## orthorhombic InRbTe [Pnma, no. 62]
HSE06 results
calculated energy gap: 1.34 eV

## Pb4SnSe5 [R-3m]
HSE06 results
calculated minimum direct band gap: 0.47 eV

## SrZn(CO3)2 [R-3]
r2SCAN results
magnetic moment: 0.00 Bohr magnetons per atom

## TiO [P-62m]
the RPA on the bulk modulus (on r2SCAN's orbitals) results
RPA bulk modulus: 224 GPa

## hexagonal FeGa2Hf6(10-10) surface [P-62m, no. 189]
r2SCAN results
surface energy: 1.86 J m-2

## monoclinic I2S3Tl8(221) surface [C2/m, no. 12]
r2SCAN+rVV10 results
surface energy: 0.24 J m-2

## tetragonal O6OsSr2Y [P4/mnc, no. 128]
r2SCAN results
maximal altermagnetic spin-splitting energy: 0.03 eV
energy gain of the most stable altermagnetic configuration over the lowest non-altermagnetic one: 11.0 meV per magnetic atom

## orthorhombic AsS3Sb [Pnma, no. 62]
HSE06 results
calculated minimum direct band gap: 1.33 eV

## hexagonal IrTc [P-6m2, no. 187]
r2SCAN results
bulk modulus: 362 GPa

## B2 MnNi
r2SCAN results
maximum on-site magnetic moment: 3.78 μB
magnetisation μ0M: 2.25 T
spin polarization ratio at the Fermi energy (absolute value): 40 %
E(lowest non-FM order) − E(FM): 139 meV per magnetic atom

## tetragonal BiTl7 [I4/mmm, no. 139]
the RPA on formation and cohesion (on r2SCAN's orbitals) results
cohesive energy in the random-phase approximation: 2.26 eV atom⁻¹
ΔEf^RPA: 0.00 eV atom⁻¹
experiment: BiTl7 (phase not stated): formation enthalpy -23 kJ/mol (298 K)

## tetragonal ordered CdTe0.5Se0.5 [P-4m2, no. 115]
HSE06+D3 results
calculated minimum direct band gap: 1.42 eV
calculated fundamental gap including spin–orbit effects: 1.18 eV
crystal density: 5.87 g/cm³
decomposition energy ΔEd (compound minus competing phases): 15 meV atom⁻¹

## monoclinic antimony phosphate [P21/m, no. 11]
DD-r2SCANH with spin-orbit coupling results
Eg^dir − Eg (DD-r2SCANH): 0.40 eV

## rhombohedral Nb7Zr(11-23) surface [R-3m, no. 166]
r2SCAN results
work function φ: 3.91 eV

## tetragonal P4Si3 [I-42m, no. 121]
r2SCAN results
bulk modulus: 71 GPa

## trigonal AlCaHSi [P3m1, no. 156]
G0W0 with the Wannier-Mott model (from r2SCAN) results
remark: with the binding by the Wannier-Mott model
lowest direct exciton energy (G0W0+BSE): 1.82 eV